Calculated properties

Crystal  Space group  Case  Method  Remark  Result
orthorhombic ordered Hf0.5Zr0.5WP2  No. 25  (010) in-plane biaxial strain of -0.75%  DFT (r2SCAN)  -  strain energy per atom 1.960 meV per atom; average in-plane normal stress (+ tensile, − compressive) -2.566 GPa
HfGeSi2O8  I-4m2  -0.8% biaxial strain in the (001) plane  DFT (PBE)  -  strain energy per atom 1.281 meV per atom; average in-plane normal stress (+ tensile, − compressive) -2.460 GPa
B8 barium oxide  -  (0001) in-plane biaxial strain of -0.5%  rigid-ion Morse (force field)  -  strain energy per atom 0.337 meV per atom; average in-plane normal stress (+ tensile, − compressive) -0.522 GPa
trigonal ordered In0.25Al0.75N  No. 156  uniaxial [0001] strain of -3.6%, laterally clamped  PET-OMat-S (machine-learned potential)  -  strain energy per atom 16.45 meV per atom; longitudinal stress in uniaxial tension (+) or compression (−) -12.19 GPa
high quartz (silica)  -  +1% [1-100] uniaxial strain  DFT (PBE)  -  strain energy per atom 0.533 meV per atom; longitudinal stress in uniaxial tension (+) or compression (−) 1.253 GPa
orthorhombic TiW  No. 65  (010) in-plane biaxial strain of +2%  PET-OMAD-S (machine-learned potential)  -  strain energy per atom 7.355 meV per atom; average in-plane normal stress (+ tensile, − compressive) 3.625 GPa
cubic Laves phase LaIr2  -  (001) in-plane biaxial strain of -4.5%  PET-OMAD-S (machine-learned potential)  -  strain energy per atom 55.68 meV per atom; average in-plane normal stress (+ tensile, − compressive) -12.00 GPa
monoclinic ordered MgGe0.5Si0.5O3  No. 9  (010) in-plane biaxial strain of +2.4%  SevenNet-0 (machine-learned potential)  -  strain energy per atom 7.796 meV per atom; average in-plane normal stress (+ tensile, − compressive) 4.630 GPa
ZrPtS2Se2  -  sheet, uniaxial Δa/a0 = +3%, with a the shortest lattice vector  PET-OMAD-S (machine-learned potential)  -  strain energy per atom 6.719 meV per atom; uniaxial stress (tension positive) 2.014 N/m
rhombohedral V5CN4  No. 166  (11-20) in-plane biaxial strain of +2%  GFN1-xTB (tight binding)  -  strain energy per atom 6.746 meV per atom; average in-plane normal stress (+ tensile, − compressive) 5.364 GPa
orthorhombic KScSn2O6  No. 25  (010) in-plane biaxial strain of +1.5%  DFT (PBE)  -  strain energy per atom 3.297 meV per atom; average in-plane normal stress (+ tensile, − compressive) 2.709 GPa
orthorhombic calcium thiogallate  No. 66  +0.75% [100] uniaxial strain  DFT (PBEsol)  -  strain energy per atom 0.425 meV per atom; longitudinal stress in uniaxial tension (+) or compression (−) 0.929 GPa
trigonal Ge2Si  No. 156  (0001) in-plane biaxial strain of +3%  rev-vdW-DF2  -  strain energy per atom 19.64 meV per atom; average in-plane normal stress (+ tensile, − compressive) 4.306 GPa
rhombohedral ordered Sn0.5Ge0.5Te  No. 166  (11-20) in-plane biaxial strain of +1%  DFT (PBEsol)  -  strain energy per atom 1.929 meV per atom; average in-plane normal stress (+ tensile, − compressive) 1.068 GPa
orthorhombic HfWO5  No. 31  -0.5% [100] uniaxial strain  RPBE  -  strain energy per atom 0.242 meV per atom; longitudinal stress in uniaxial tension (+) or compression (−) -1.089 GPa
tetragonal Cs2BaSnI6  No. 83  (001) in-plane biaxial strain of +0.5%  DFT (PBEsol)  -  strain energy per atom 0.220 meV per atom; average in-plane normal stress (+ tensile, − compressive) 0.149 GPa
tetragonal NaCuSe  No. 129  +1.2% [110] uniaxial strain  PET-MAD-S 1.6 (machine-learned potential)  -  strain energy per atom 0.393 meV per atom; longitudinal stress in uniaxial tension (+) or compression (−) 0.533 GPa
monoclinic InAl5N6  No. 8  -0.5% [100] uniaxial strain  DFT (PBEsol)  -  strain energy per atom 0.261 meV per atom; longitudinal stress in uniaxial tension (+) or compression (−) -1.403 GPa
Sc2Au2O3Se3  C2  +1% uniaxial strain along [100], other dimensions held  PET-OMAD-S+D3(BJ) (machine-learned potential)  -  strain energy per atom 1.184 meV per atom; longitudinal stress in uniaxial tension (+) or compression (−) 2.208 GPa
SrCuNiAs2  I-4m2  +3% uniaxial strain along [100]  DFT-LDA  doubtful: it includes the strain energy of another functional's geometry  strain energy per atom 12.43 meV per atom
rhombohedral HfSn3S8  No. 166  -1% [1-100] uniaxial strain  DFT (PBE)  -  strain energy per atom 0.512 meV per atom; longitudinal stress in uniaxial tension (+) or compression (−) -0.619 GPa
3C-silicon carbide  -  (110) in-plane biaxial strain of +2.25%  DFT (r2SCAN)  -  strain energy per atom 18.34 meV per atom; average in-plane normal stress (+ tensile, − compressive) 12.27 GPa
rhombohedral ScZnAlO4  No. 160  (0001) in-plane biaxial strain of -2%  rigid-ion Morse (force field)  -  strain energy per atom 8.492 meV per atom; average in-plane normal stress (+ tensile, − compressive) -6.629 GPa
Bi2Te2S  -  sheet, uniaxial Δa/a0 = +1.2%, with a the shortest lattice vector  PET-OMat-S (machine-learned potential)  -  strain energy per atom 0.813 meV per atom; uniaxial stress (tension positive) 0.658 N/m
villiaumite (sodium fluoride)  -  +2% equibiaxial strain in (001), other strain components zero  DFT (r2SCAN)  doubtful  strain energy per atom 2.953 meV per atom
orthorhombic TlIn3SbBi3  No. 38  (001) in-plane biaxial strain of +1.5%  MACE-MPA-0 (machine-learned potential)  -  strain energy per atom 1.524 meV per atom; average in-plane normal stress (+ tensile, − compressive) 0.536 GPa
orthorhombic Ag6SnSb  No. 25  (001) in-plane biaxial strain of +2%  SevenNet-l3i5 (machine-learned potential)  -  strain energy per atom 2.100 meV per atom; average in-plane normal stress (+ tensile, − compressive) 0.839 GPa
hexagonal lithium bismuthide  No. 194  +2.4% [11-20] uniaxial strain  DFT (PBEsol)  -  strain energy per atom 1.980 meV per atom; longitudinal stress in uniaxial tension (+) or compression (−) 1.460 GPa
orthorhombic RuCo3NiSi10  No. 44  (001) in-plane biaxial strain of +3%  GFN1-xTB (tight binding)  -  strain energy per atom 12.54 meV per atom; average in-plane normal stress (+ tensile, − compressive) 4.854 GPa
rhombohedral BTO  -  +2% equibiaxial strain in (0001), other strain components zero  MACE-MPA-0 (machine-learned potential)  -  strain energy per atom 9.116 meV per atom; average in-plane normal stress (+ tensile, − compressive) 5.070 GPa
trigonal In8N5P3  No. 156  (0001) in-plane biaxial strain of +3%  DFT (r2SCAN)  -  strain energy per atom 15.67 meV per atom; average in-plane normal stress (+ tensile, − compressive) 4.340 GPa
trigonal ordered Cd0.875Zn0.125S  No. 156  (11-20) in-plane biaxial strain of -0.8%  PET-OMat-S (machine-learned potential)  -  strain energy per atom 0.834 meV per atom; average in-plane normal stress (+ tensile, − compressive) -0.641 GPa